[r2SCAN+rVV10] Br4I2ReTl2 (space group C2/m, No. 12): spacing between the uppermost valence band and the next one of like spin = 0.00 eV
[r2SCAN] As3Cu2Mg3O12 (space group C2/c, No. 15): spacing between the uppermost valence band and the next one of like spin = 0.39 eV
[r2SCAN] CuF6Tl3 (space group R-3m, No. 166): spacing between the uppermost valence band and the next one of like spin = 0.77 eV
[r2SCAN+U] FeCr2Ti3(PO4)6 (space group P1): spacing between the uppermost valence band and the next one of like spin = 0.52 eV, absolute VBM↑–VBM↓ separation = 0.09 eV